PET-OMat-S (machine-learned potential) gives WMnZn [Ama2] an arithmetic mean of the Voigt and Reuss shear moduli of 78.02 GPa and a Hill Young's modulus EH of 205.6 GPa.
rev-vdW-DF2 gives MnP-type PdSi [Pnma] (-0.75% biaxial strain in the (001) plane) an average DOS within approximately ±0.2 eV of the Fermi level of 0.287 states/eV per atom.
PBE gives Al₃PAsSb [P3m1] an orientationally averaged effective hole mass (harmonic average) of 0.244 mₑ.
PBEsol gives Ga₂PAs [Cm] (+2.4% (010) biaxial strain) a maximum distance from P to its first-shell neighbors of 2.423 Å and a strain perpendicular to the (010) plane of -1.077 %.